Computed values

With vdW-DF-C09, we obtain for ordered ReS1.5Se0.5 in Pm, #6 a theoretical E_g of 0.00 eV. Calculations on AgMn2InTe4 in I-42m, #121 ((001) biaxial strain, ε = -0.75%) with LDA yield a theoretical E_g of 1.08 eV. With GGA-PBEsol, we obtain for NbZr4Zn3 in P4/mmm, #123 a theoretical E_g of 0.00 eV. Calculations on CaAl2Si2-type BaMg2As2 with r2SCAN0 yield a theoretical E_g of 2.56 eV. Calculations on AgCuZnAl in F-43m, #216 with GGA-PBEsol yield a theoretical E_g of 0.00 eV. Calculations on Hf2ZrN2 in C2/m, #12 with GGA-PBEsol yield a theoretical E_g of 0.00 eV. With HSE, we obtain for AlSiSe in R-3m, #166 (keeping the AlSiS lattice) a theoretical E_g of 1.49 eV. With HSE, we obtain for Al4P2AsSb in R3m a theoretical E_g of 0.93 eV.